{"formula": "Ga3Pd2RuMg3", "sg": "P-62m, hexagonal", "xc": "r²SCAN", "states at the Fermi level per eV per atom of its element (Ru 4d)": 0.39, "states at the Fermi level per eV per atom of its element (Pd 4d)": 0.15, "states at the Fermi level per eV per atom of its element (Ga 4s)": 0.059, "states at the Fermi level per eV per atom of its element (Ga 4p)": 0.45}